Cl substituting for Cu at the Σ5 (310)[001] symmetric tilt grain boundary in θ-CuAl2, 2.2 solute atoms per nm²; DFT (r2SCAN) (remark: may include another fault beside the boundary; the solute changed the boundary's structure); shortest Cl–Al interatomic distance 2.27 angstrom; shortest Cl–Cu interatomic distance 2.38 angstrom; Q$_{Bader}$ of solute Cl -1.02 e; change in grain boundary normal expansion with respect to the clean boundary 0.35 angstrom